First-principles data

Formula  Case  Theory  DOS near EF (about ±0.2 eV) [states/eV per atom]
rutile-type WO₂  under an applied pressure of 1.5 GPa  OFR2  0.294